Simulation summary

bare Mo(110) versus hydroxylated wurtzite ZnO(0001), with 5.6 bridging OH per nm², initial uptake of MoCl5 with no inhibitor, precursor at 10 Pa
functional: transition-state theory on r2SCAN+rVV10 (no better than guessing on published processes)
remark: this method missed its lab check on sticking probabilities; first steps on ideal surfaces, not a film's selectivity; this approach missed its lab check on selectivity; uptake on Mo(110) may be too high; uptake on ZnO may be too high
lg of the substrate-to-substrate uptake rate ratio, Mo(110) divided by ZnO, T = 250 °C: 0.0
lg of the substrate-to-substrate uptake rate ratio, Mo(110) divided by ZnO, T = 400 °C: 0.0
lg of the substrate-to-substrate uptake rate ratio, Mo(110) divided by ZnO, T = 550 °C: 0.0